Computed values

r2SCAN molecular dynamics predicts that the recoil ejection of SiF from the surface of β-Si3N4(0001) with 6.0 F and 6.0 NH per nm² (kick 50° from the outward normal at a random open azimuth to the group SiF as a whole, which has 3 Si-N bonds to the surface and whose Si lies 1.28 Å below the highest atom, 1.50 nm² cell at 0 K, one trajectory after a recoil of 27.73 eV) has a Δr_max of the slab atoms as the ejected SiF comes clear of 1.53 Å.

r2SCAN molecular dynamics gives the recoil ejection of MoF from the surface of initially adsorbate-free Mo(100) slab with F added at an areal density of 2.5 nm⁻² (MoF incl. shared ligands, outward surface-normal recoil of 7.908 eV (one trajectory), 9 Mo-Mo and 1 F-Mo surface bonds, Mo 1.67 Å below the top atom, 0.79 nm² cell, 0 K) a Δr_max of the slab atoms as the ejected MoF comes clear of 0.44 Å.

r2SCAN molecular dynamics gives the recoil ejection of NH2 from the surface of AlN(0001) with three of every four top Al atoms bonded to NH2 and the fourth to NH3 (5.31 eV of recoil energy imparted along the outward normal to the entire NH2 moiety, attached via 1 N–Al bond with its N lying 0.57 Å beneath the topmost atom, 1.00 nm² simulation cell, 0 K, single run) a Δr_max of the slab atoms as the ejected NH2 comes clear of 0.53 Å.

r2SCAN molecular dynamics predicts that the recoil ejection of SiH from the surface of Si0.5Ge0.5(100)-(2×1) with one H per dimer atom plus 3.3 additional O per nm² (15.58 eV recoil of SiH as a whole along the outward surface normal, with 1 Si-Ge and 2 Si-O bonds to the surface and Si 1.36 Å below the highest atom, 1.22 nm² cell, 0 K, single trajectory) has a Δr_max of the slab atoms as the ejected SiH comes clear of 1.19 Å.